Compound & Space group & Case & Theory & Remark & Result \\
\hline
CsAsF4 & P21 & - & Boltzmann equation in r²SCAN & - & r2SCAN average phonon linewidth-to-frequency ratio at 300 K 22.7 % \\
SrLaCuSi3 & Fmmm & - & r2SCAN meta-GGA & - & modulus of rigidity 59 GPa; Young's modulus 142 GPa \\
ScZnIn & P63mc & - & r2SCAN meta-GGA & - & r2SCAN electron-phonon resistivity at 300 K in the lowest-resistivity direction, including any SOC correction 13.44 μΩ·cm \\
InSbSe & Pm & - & r²SCAN+rVV10 & - & aa component of the lattice thermal conductivity tensor at 300 K (BTE with r2SCAN force constants) 1.99 W/m-K; κph(300 K) parallel to b from the Peierls–Boltzmann equation at the r²SCAN level 7.03 W/m-K; lattice thermal conductivity along [001] at 300 K obtained by solving the BTE with r2SCAN force constants 0.98 W/m-K; phonon mean-free-path at a normalised accumulated thermal conductivity of 0.5 at 300 K (Peierls–Boltzmann equation, r²SCAN) 36.2 nm; isotopically pure average lattice thermal conductivity at 300 K (r2SCAN, BTE) 3.33 W/m-K; four-phonon scattering fraction for heat-carrying modes at 300 K from the Boltzmann transport equation with r2SCAN 13.3 % \\
Pb3O4 & Pbam & - & an optimally tuned hybrid (PBE-based, with a spin-orbit correction) & - & theoretical band gap indirectness (E_dir − Eg) from the optimally tuned hybrid 0.70 eV \\
SrLaO2Br & Cmcm & - & derived from AMSET without the carriers' screening of phonons (r²SCAN's bands fitted to HSE06's, with spin-orbit coupling), and from the phonons' Boltzmann equation (r²SCAN) & - & maximum n-type thermoelectric figure of merit at 900 K (κL scaled from 300 K) 0.26 \\
CuInSiSe4 & I-4 & - & r2SCAN meta-GGA & - & bulk modulus 39 GPa \\
LaPd5 & P6/mmm & (11-22) surface & DFT (PBEsol) & - & γ_surf 1.67 J/m^2 \\
Cs4Fe2O5 & C2/c & - & r²SCAN+U+rVV10 & - & largest atomic magnetic moment 3.60 μB; magnetisation μ0M 0.00 T; energy by which FM order is favored over the best competing order -145 meV per magnetic atom \\
Sc4PdZn3(111) & P4/mmm & - & r2SCAN meta-GGA & - & work function φ 3.67 eV \\
beta-Li3PO4 & Pmn21 & - & r2SCAN meta-GGA & - & static εr 5.4 \\
Cu3(PO4)2 & P-1 & - & r²SCAN+U & - & magnetic moment per atom 0.00 Bohr magnetons per atom \\
Cu3InTe4 & P-4m2 & - & r²SCAN+rVV10 & without scattering by electrons; metallic, and in good metals electrons carry most of the heat; the lattice part leaves out scattering by electrons, so may be too high & aa component of the lattice thermal conductivity tensor at 300 K (BTE with r2SCAN force constants) 6.77 W/m-K; κph(300 K) parallel to b from the Peierls–Boltzmann equation at the r²SCAN level 6.77 W/m-K; lattice thermal conductivity along [001] at 300 K obtained by solving the BTE with r2SCAN force constants 4.50 W/m-K; isotopically pure average lattice thermal conductivity at 300 K (r2SCAN, BTE) 6.10 W/m-K; largest principal value of the r2SCAN BTE lattice thermal conductivity tensor at 300 K 6.77 W/m-K \\
P(02-1) & P-1 & - & r²SCAN+rVV10 & - & γ_surf 0.15 J/m^2 \\
SrInBi & P4/nmm & - & r2SCAN meta-GGA & - & calculated density 6.57 g/cm3; energy above the lowest-energy combination of other phases 196 meV per atom; energy of cohesion 2.70 eV per atom; electronic DOS g(EF) 0.59 per eV per atom \\
BeCdGe2P4(110) & I-4 & - & r2SCAN meta-GGA & - & γ_surf 0.85 J/m^2 \\
NiTeO4 & P2/c & temperature: 300, mass of: Te, mass: 183.8 & Boltzmann equation in r²SCAN, with Te's mass set to 183.8 & without scattering by spins & κl,avg (300 K, BTE, r2SCAN, mass of one element modified) 13.30 W/m-K; r2SCAN Boltzmann-transport lattice thermal conductivity κl along the best-conducting direction at 300 K after mass substitution on one element 17.15 W/m-K; lattice thermal conductivity along the least conductive direction at 300 K (BTE, r2SCAN, one element's atomic mass modified) 11.25 W/m-K; κ_lat anisotropy ratio (max/min) at 300 K from the r2SCAN phonon BTE with mass substitution on a single element 1.52; κ_lat (avg., isotopically pure, 300 K, r2SCAN-BTE, mass of one element modified) 13.66 W/m-K; a-axis lattice thermal conductivity κ_lat at 300 K with mass substitution on one element (r2SCAN, phonon BTE) 12.11 W/m-K \\
BiScSe3(001) & Pnma & - & r²SCAN+rVV10 & - & γ_surf 0.25 J/m^2 \\
BaCrReO6 & P312 & - & r²SCAN, with HSE06's ε∞ & - & static εr 15.1 \\
Cd2TeS & R3m & - & HSE06+D3 & - & magnetic moment per atom 0.00 Bohr magnetons per atom \\
InAl3P4 & P-43m & - & r²SCAN+rVV10 & - & modulus of rigidity 46 GPa; Young's modulus 116 GPa \\
MgPt7 & Fm-3m & - & r²SCAN, intrinsic part, bands filled at 300 K & - & unconventional spin Hall conductivity (r²SCAN, spin polarisation along the spin flow) 0 ħ/e S/cm; spin Hall conductivity (r2SCAN) 2094 ħ/e S/cm \\
CsSnS3 & P-1 & - & r²SCAN+rVV10 & - & bulk modulus 19 GPa \\
CuBe2GaTe4 & I-42m & - & HSE06+D3 & - & theoretical minimum direct energy gap 2.35 eV; calculated density 5.80 g/cm3; energy above the lowest-energy combination of other phases 19 meV per atom \\
VMo3 & Fm-3m & - & r2SCAN meta-GGA & - & √⟨v_F²⟩ 8.11 10⁵ m/s; a-axis plasma energy ħω_p 7.44 eV; ωp,b 7.44 eV; c-axis plasma frequency 7.44 eV \\
Sr2GeSe4 & Ama2 & - & the Bethe-Salpeter equation (on r²SCAN's bands) & - & BSE-calculated electron–hole binding energy of the lowest-lying spin-singlet exciton 0.212 eV; E(first non-dark singlet) − E(S1) 0.000 meV \\
pyrochlore Lu2Ru2O7 & - & - & Boltzmann equation in r²SCAN & - & wave-like tunneling fraction of the lattice thermal conductivity at 300 K from the Boltzmann transport equation with r2SCAN 14.68 %; mean phonon Γ/ω at 300 K (r2SCAN BTE) 3.95 % \\
CuGa2(SeO3)4 & P21/c & - & r²SCAN+U+rVV10 & - & modulus of rigidity 20 GPa; Young's modulus 49 GPa \\
TaMnCo4 & F-43m & - & r2SCAN meta-GGA & - & largest atomic magnetic moment 3.61 μB; magnetisation μ0M 1.47 T; abs(P(EF)) 38 %; energy by which FM order is favored over the best competing order 81 meV per magnetic atom \\
GeTe(001) & Pnma & - & r²SCAN+rVV10 & - & γ_surf 0.34 J/m^2 \\
Fe2GeSi & P4/mmm & - & r²SCAN+rVV10, for the best-conducting or the mean polarisation & above a zero of ε1 at 0.90 eV that is too damped to count & lowest plasmon resonance energy (max-conductivity or avg. polarization) 23.24 eV \\
Ba2SnS3F2 & Pnma & - & r2SCAN meta-GGA & - & ΔEf -2.46 eV per atom \\